Within DFT (PBEsol), Si3N4 (space group P6_3/m) (β-Si3N4-type structure, in shear on (10-10) along [-12-10], other stresses relaxed) is found to have a true shear stress (at 21% shear strain) of 20.9 GPa and a true shear stress (at 24.5% shear strain) of 23.7 GPa. The reaction Hf-O + HF → Hf-F + H-O of one molecule with one Hf-O bond in amorphous HfAl2O5 (at one 2.29 Å bond picked as typical, with the attacked Hf bonded to 7 O, and the leaving O to 3 Hf at angles of 94° and 103° to the bond) was studied in r2SCAN+rVV10 (remark: a learned potential made the glass; other bonds change too; the molecule falls apart with no barrier), where its zero-point correction to the reaction energy (from the free gas and the empty glass) equals 0.13 eV. Within r2SCAN on r2SCAN+rVV10 geometries, a surface Ru atom (bonded to 9 Ru, and to 2 C of the adsorbate; 0.1 Å above the adsorbate-free surface's top heavy atom) beside the adsorbed product of the step Cu(acac)2 → Cu(acac)* + acac* on uncovered (0001) face of ruthenium (coverage 0.99 per nm²) (remark: the product may have lower forms) is found to have a Bader charge of Ru (ground state) of 0.05 e and a Bader charge of Ru (with the core hole, counting its charge) of -0.23 e. Within RPBE//rev-vdW-DF2, the reaction Ir(cod)* + O* → Ir(cyclo[CCH2CH2CHCHCH2CH2CH])* + OH* on Ir(111) (cod: 1,5-cyclooctadiene) is found to have an activation barrier from the separately adsorbed reactants of 1.44 eV. Within optB88-vdW//rev-vdW-DF2, the reaction Mo((CH3)3CN)(NH3)* → Mo((CH3)3CNH)(NH2)* on Mo/N-terminated β-Mo2N(001) (remark: the same calculation in rev-vdW-DF2 missed its lab check) is found to have an activation barrier from the adsorbed reactant of 1.32 eV. initially bare monoclinic HfO2(-111), after replacing 3.1 O per nm² by 2 F each (1.31 nm² cell) was studied in r2SCAN+rVV10 (remark: from a provisional projection), where its mean F-Hf ICOHP (added F bonded to 2 Hf) equals -3.72 eV and its mean F-Hf bond order ICOBI (added F bonded to 2 Hf) equals 0.39. the gas-phase dissociation InMe(iPr) → InMe + iPr was studied in ωB97M-V//ωB97X-D3(BJ) (remark: not checked against measurements), where its bond dissociation energy at 0 K equals 0.70 eV. Within DD-r2SCAN, the V_Al–Si_Al pair in theta-Al2O3 (in its lowest form at each charge) (remark: not checked against measurements) is found to have a lowest principal value of the elastic dipole (positive if it expands the crystal) (charge -2, Fermi level at the valence band top) of -20.9 eV, a middle principal value of the elastic dipole (positive if it expands the crystal) (charge -2, Fermi level at the valence band top) of 0.6 eV and a highest principal value of the elastic dipole (positive if it expands the crystal) (charge -2, Fermi level at the valence band top) of 6.0 eV. Within r2SCAN with HSE06 band edges, Ta_Hf in zircon-type HfSiO4 (remark: spin-orbit coupling matters here, and is left out; less sure for a partly filled d or f shell; the host's gap may be too narrow; this method missed its lab check) is found to have a transition level above valence band (+1/0) of 4.81 eV, a transition level below conduction band (+1/0) of 2.43 eV, a transition level above valence band (0/-1) of 6.33 eV and a transition level below conduction band (0/-1) of 0.92 eV. The band of the O-H stretch of weakly hydrogen-bonded OH bonded to Si (one mode per cell) at the reacting site after the step O-MoCl4* + H2O → O-MoCl3(OH)* + HCl (earlier: MoCl5 binds at O-H and loses Cl as HCl) on α-cristobalite SiO2(101) with 4.9 single silanols per nm² (1.6 nm² cell) was studied in DFT (PBEsol) (remark: the product may have lower forms), where its mean length of the stretching bonds equals 0.994 Å. An O atom (bonded to 1 In and 2 Ga at 1.85 to 2.11 Å) in amorphous phase of InGaZnO4 (270 K/ps quench) (defect-free, quenched sample 8) was studied in r2SCAN with semicore states (remark: such values missed their lab check; a learned potential made the glass), where its quadrupole coupling C_Q of ¹⁷O equals 5.31 MHz. Within r2SCAN+rVV10, a substrate-free Hf0.5Zr0.5O2 film 8 cation layers thick, cut parallel to the (011) plane of the monoclinic P21/c crystal (Hf and Zr in alternate planes, at -1.5% biaxial strain, bare) (remark: not checked against measurements) is found to have a mean cation Bader charge in cation layer 1 (counted from the face with the higher vacuum level) of 2.59 e, a mean cation Bader charge in cation layer 2 (counted from the face with the higher vacuum level) of 2.62 e, a mean cation Bader charge in cation layer 3 (counted from the face with the higher vacuum level) of 2.66 e, a mean cation Bader charge in cation layer 4 (counted from the face with the higher vacuum level) of 2.66 e, a mean cation Bader charge in cation layer 5 (counted from the face with the higher vacuum level) of 2.66 e and a mean cation Bader charge in cation layer 6 (counted from the face with the higher vacuum level) of 2.66 e. surface-bound CH3C on the (0001) facet of cobalt (0.85 nm² cell) was studied in rev-vdW-DF2 (remark: not checked against measurements), where its mean formation energy per adsorbate (1.2 per nm², against CH4(g) and H2(g)) equals 1.32 eV, its mean formation energy per adsorbate (3.5 per nm², against CH4(g) and H2(g)) equals 1.31 eV, its mean formation energy per adsorbate (4.7 per nm², against CH4(g) and H2(g)) equals 1.30 eV, its mean formation energy per adsorbate (5.9 per nm², against CH4(g) and H2(g)) equals 1.31 eV, its mean formation energy per adsorbate (7.1 per nm², against CH4(g) and H2(g)) equals 1.32 eV and its mean formation energy per adsorbate (8.2 per nm², against CH4(g) and H2(g)) equals 1.37 eV. the oxygen vacancy near the interface between a HfO2/SiO2 stack and Si0.75Ge0.25(001) strained to the silicon lattice (0.3 Å into the Si0.75Ge0.25 from interface 1, the upper (001) face of Si0.75Ge0.25 against SiO2, total charge 0, reaction: Si-Si + HF → Si-F + H-Si) was studied in DFT (r2SCAN) (remark: one path at one site in one model; not checked against measurements), where its forward barrier equals 1.15 eV, its reverse barrier equals 1.69 eV and its reaction energy (final less initial state) equals -0.54 eV. Within r2SCAN + spin-orbit coupling, Li2AgGe (space group R-3m) (r2SCAN structure) is found to have a ballistic conductance per area (across the (0001) plane) of 0.174 ×10¹⁵ S/m², a ballistic conductance per area (across the (10-10) plane) of 0.396 ×10¹⁵ S/m², a ballistic conductance per area (across the (11-20) plane) of 0.387 ×10¹⁵ S/m² and a ballistic conductance per area (across the (10-11) plane) of 0.395 ×10¹⁵ S/m². Within DFT-LDA, lutetium-doped tetragonal HfO2 (space group P42/nmc) with Lu on 18.8% of its cation sites and compensating vacancies on 4.69% of its O sites (stress-free, one quasi-random Hf26Lu6O61 cell) (remark: the same calculation in r2SCAN+rVV10 missed its lab check; the tetragonal cell is distorted, and is tetragonal only on average; nearer to cubic than to tetragonal) is found to have a mean static permittivity (at fixed strain) of 26.8, a lowest principal static permittivity (at fixed strain) of 24.9, a middle principal static permittivity (at fixed strain) of 25.7 and a highest principal static permittivity (at fixed strain) of 29.7. The reaction H(g) + NH2* → NH* + H2(g) (abstraction by a radical) at a surface C atom at a step's edge on otherwise H-covered 4H-SiC(0001) with bilayer steps (a neighbouring C bears H, 2.62 nm² cell) was studied in rev-vdW-DF2//r2SCAN+rVV10 (remark: not checked against measurements), where its reaction energy (from the separated reactants to the separated products) equals -0.74 eV. F-doped InGaZnO4 (R3m, 6.25% of O sites substituted, 3.1×10²¹ cm⁻³) (crystal with Ga and Zn in separate layers, periodic array of neutral dopants, site beside 1 Ga and 3 Zn, at the undoped r2SCAN lattice, site symmetry 3m, no spin-orbit coupling) was studied in DFT (r2SCAN) (remark: the same calculation in HSE06 missed its lab check; another form is close in energy, and other methods may prefer it), where its Fermi level above the valence band edge equals 3.806 eV, its rise of the absorption edge equals 2.062 eV, its optical effective mass of the electrons equals 0.657 m_e and its unscreened plasma energy equals 2.54 eV. a single W atom adsorbed on the Cu(100) surface at a biaxial tensile strain of 1.5% was studied in RPBE (remark: not checked against measurements; functionals disagree on its spin), where its hopping diffusion barrier in the easiest direction equals 0.693 eV and its barrier for exchange with a surface atom equals 0.327 eV. gaseous ZrMe (name: methylzirconium) was studied in PBE0-D3(BJ)//ωB97X-D3(BJ) (remark: not checked against measurements), where its anion vertical detachment energy equals 0.75 eV. Within ωB97X-D3(BJ), gaseous Mo(CO)5(OH2)⁻ (doublet, in loosely held pieces, anion of: aquapentacarbonylmolybdenum) is found to have a Hirshfeld charge on the Mo atom of 0.13 e and a Hirshfeld spin population on the Mo atom of 0.28. Within ωB97X-D3(BJ), gaseous TaCl2Br⁻ (quartet, anion of: bromodichlorotantalum) is found to have a zero-point energy of 0.065 eV. the IrCl(CO)3(a) + H(a) → Ir(CO)3(a) + HCl(a) step at the silicon-terminated (011) plane of IrSi (indexed with b < a < c) was studied in harmonic transition-state theory on rev-vdW-DF2 (remark: this method missed its lab check on barriers; the barrier may be too low, as DFT didn't follow the whole path; a much lower path may exist), where its log10 of the forward rate constant in s⁻¹ (200 °C, per site at unit coverages) equals 0.1, its log10 of the forward rate constant in s⁻¹ (300 °C, per site at unit coverages) equals 2.5, its log10 of the forward rate constant in s⁻¹ (400 °C, per site at unit coverages) equals 4.2 and its log10 of the backward rate constant in s⁻¹ (300 °C, per site at unit coverages) equals 6.7. Within transition-state theory on optB88-vdW//r2SCAN+rVV10, GeH4 adsorbed on Ge(100)-(2×1), with one H on each dimer atom (1.28 nm² cell) (remark: not checked against measurements) is found to have a log10 of the rate constant of molecular desorption in s⁻¹ (150 °C) of 12.1, a log10 of the rate constant of molecular desorption in s⁻¹ (250 °C) of 12.5, a log10 of the rate constant of molecular desorption in s⁻¹ (350 °C) of 12.7 and a log10 of the rate constant of molecular desorption in s⁻¹ (450 °C) of 12.9.